Q: What does r2SCAN+rVV10 give for a gain peak (mostly the umbrella of CH3 bonded to Ru) in the infrared difference spectrum (after less before, reacting groups only, field normal to the surface, 20 cm-1 line width) of the step InMe3 → InMe2* + Me* on Ru(0001), with a quarter layer of O in hcp hollows (2×2) (1.0 nm² cell) (remark: not checked against measurements; the product may have lower forms)?
A: The infrared intensity per cell of a single line as high as the gain peak is 1.7 km/mol.

Q: What does r2SCAN+rVV10 give for a gain peak (mostly the C-C stretch of CH3 bonded to C) in the infrared difference spectrum (after less before, reacting groups only, field normal to the surface, 20 cm-1 line width) of the step O-HfCl3* + tBuOH → O-HfCl2(OtBu)* + HCl (earlier: HfCl4 binds at O-H and loses Cl as HCl) on OH-terminated α-cristobalite SiO2(101) with 4.9 single Si-OH groups per nm² (1.6 nm² cell) (remark: not checked against measurements; the product may have lower forms)?
A: The infrared intensity per cell of a single line as high as the gain peak is 8.7 km/mol.

Task: estimate the r2SCAN+rVV10 result for a gain peak (mostly the antisymmetric N-H stretch of weakly hydrogen-bonded NH2 bonded to Hf and Si) in the infrared difference spectrum (after less before, reacting groups only, field normal to the surface, 20 cm-1 line width) of the step N-H* + N-Hf(NH2)3* → (N)2Hf(NH2)2* + NH3 (earlier: HfCl4 binds at N-H and loses Cl as HCl, then NH3 replaces the grafted group's Cl with NH2, releasing HCl (three times)) on β-Si3N4(0001) surface terminated with 6.0 NH2 and 6.0 NH per nm² (1.5 nm² cell) (remark: not checked against measurements; the product may have lower forms).
Answer: infrared intensity per cell of a single line as high as the gain peak 10 km/mol